## short-circuited thin-film capacitor of (001)-oriented P4mm KNbO₃ contacted by the NbO₂ planes of two SrNbO₃(001) electrodes, 17 cation planes thick, ending in KO, cubic perovskite SrNbO3 strained to fit the film, started as one domain, polarity named as it started
PBEsol on r²SCAN+rVV10 geometries results
remark: the same calculation in HSE06 missed its lab check; the film split into two opposed domains, so its polarization and field are only means; sensitive to the k-mesh; carriers spilled into the film in r2SCAN+rVV10, so barriers and fields reflect a pinned band edge, not the interface; rough, as the potential in the film isn't linear
electron barrier height for polarization directed away from the interface: -0.48 eV
φ_Bn at the interface where P points from the film into the electrode: -0.48 eV
hole Schottky barrier height with polarization pointing away from the interface: 2.00 eV
hole SBH at the interface on the head side of the polarization vector: 2.00 eV